Within r²SCAN+rVV10, an AlInP2(110) slab (space group Pna21) is found to have a surface energy of 0.91 J m⁻².
GeNb2S4 (space group Pmma) was studied in r²SCAN+rVV10, where its volume per atom equals 18.8 Å^3/atom.